Task: estimate the r2SCAN+rVV10 result for the (001) MgB3O3(OH)5·5H2O surface in P-1.
Answer: ionization potential (IP) 6.16 eV

Task: estimate the r2SCAN+rVV10 result for K4CdAs2 in R-3m.
Answer: G 8 GPa and Young modulus 21 GPa